ScHgCsF6 in P312, constrained to the CsHgGaF6 lattice by LDA → effective mass of electrons 0.84 m_e
La4SnSiGe4 in P4/m by PET-OMat-S (machine-learned potential) → average volume per atom 25.7 Å^3/atom
MnWVGe in F-43m by PBEsol (remark: not the ground state; doubtful) → average volume per atom 13.2 Å^3/atom
PbHfSr2O6 in R3 by CAM-B3LYP → theoretical lowest direct bandgap 7.239 eV
Co3SmB2 in P6/mmm by PBEsol+SOC → theoretical electronic band gap 0.00 eV
SnHgSeTe in P63mc, at 4.5 gigapascals by r2SCAN+rVV10 → reflectance R at λ = 589 nm 39.73 %, 589 nm refractive index 3.748, extinction coefficient at 589 nm 1.527, 193 nm refractive index 1.446, extinction coefficient at 193 nm 2.266
FeMn in Cmmm, +2.4% (010) biaxial strain, out-of-plane dimension fixed by HSE12s → density of electronic states g(E) within roughly 0.2 eV on either side of the Fermi level 0.383 states/eV per atom, electron spin polarization in an energy window around EF -55.26 %, largest atomic spin magnetic moment 3.814 μB
ZrMgF6 in P4/mmm, P4/mmm ordered phase, 33% dissimilar pairs by HSE06 → energy difference ΔE with respect to the Fm-3m ordered configuration 285.8 meV per atom
ZnHgSeTe in Pmn21 by PET-OMAD-S (machine-learned potential) → compression modulus 48 GPa
AlTlMgTe4 in I-4 by LDA (remark: doubtful: the gap is so narrow that the bands may be crossed or inverted) → theoretical lowest direct bandgap 0.313 eV
HgCd6S3Te4 in R3m by PET-MAD-S 1.6 (machine-learned potential) → Hill shear modulus 13.82 GPa, Young's modulus (Voigt–Reuss–Hill average) 37.57 GPa, C11 66.69 GPa, C12 33.40 GPa, C13 31.93 GPa, C33 72.70 GPa
Sn4H8N2S2 in C2/c, (001) biaxial strain, ε = +2% by DSH → theoretical electronic band gap 3.60 eV
MoPt12 in Im-3 by PET-OMat-S (machine-learned potential) → lowest zone-center optical phonon frequency (negative if imaginary) 51.90 cm-1
Zn3HgS2Se2 in R3m, (0001) biaxial strain, ε = -1% by HSE06 → lattice strain Δd/d0 of the (0001) planes 0.646 %
fcc Co, parallel spin configuration by GW (G₀W₀@PBEsol) → theoretical electronic band gap 0.00 eV [experiment: Co (A1, Fm-3m): band gap 0 eV (metallic, no gap)]
InAsS4 in I-4 by PBEsol → static k value 10.5
HgGe3C2 in P3m1 by r2SCAN → crystallographic density Dx 7.277 g cm⁻³, avg. NN distance rNN 2.005 Å, lattice parameter a 3.506 Å, c-axis lattice parameter 9.483 Å, average nearest-neighbor distance at the 3-coordinate Hg site 2.314 Å
Nb5CrN6 in C2/m by PBEsol (remark: not the ground state) → magnetic moment 0.22 μB per atom
Hg2MgS3 in P-3m1 by PET-OMAD-S (machine-learned potential) → lowest zone-center optical phonon frequency (negative if imaginary) -93.16 cm-1
Cu2SiTe3 in Imm2, at 2 gigapascals by r2SCAN → compression modulus 68 GPa
PbBi2FeO6 in R3 by PBEsol → lattice parameter a 5.724 Å, c-axis lattice parameter 29.74 Å, crystallographic density Dx 9.174 g cm⁻³, avg. NN distance rNN 2.037 Å
In3Al3Se2S4 in P1 by evGW0@r2SCAN → theoretical lowest direct bandgap 0.955 eV
Mg2AsP7 in P1, -2% [001] uniaxial strain by r2SCAN → average volume per atom 19.9 Å^3/atom
tetragonal PbTiO3 in P4mm by r2SCAN+SOC → theoretical electronic band gap 2.13 eV
RuCo2Ir12 in I4/m by PBEsol → average volume per atom 13.6 Å^3/atom
UCa2P2O10 in C2/m by HSE06 → average volume per atom 13.1 Å^3/atom
Al4PtCoRh2 in R-3m, (0001) biaxial strain, ε = +2% by HSE06 → density of electronic states g(E) within roughly 0.2 eV on either side of the Fermi level 0.154 states/eV per atom, electron spin polarization in an energy window around EF 26.19 %, largest atomic spin magnetic moment 1.698 μB
MoMg3N4 in Pmn21, (010) biaxial strain, ε = +1.5% by DSH → theoretical electronic band gap 5.00 eV
2H-CuYO2 in P63/mmc, (10-10) biaxial strain, ε = -1.2% by LAK (remark: doubtful) → orientationally averaged effective hole mass (harmonic average) 3.602 m_e
TiZrSi in I4/mmm by SCAN → theoretical electronic band gap 0.00 eV
CH4N2Se in P-421m, +1% biaxial strain in the (001) plane by HSE06+D3 → lattice parameter a 6.306 Å, c-axis lattice parameter 5.710 Å, crystallographic density Dx 1.799 g cm⁻³, avg. NN distance rNN 1.159 Å, shortest Se–neighbor distance in the first coordination shell 1.862 Å, maximum first-shell Se–neighbour separation r_max 1.862 Å
V3Cr5 in P4/mmm, +2% biaxial strain in the (110) plane by PBEsol → density of electronic states g(E) within roughly 0.2 eV on either side of the Fermi level 0.622 states/eV per atom, strain energy per atom 10.09 meV per atom, mean biaxial stress (tension positive) 6.899 GPa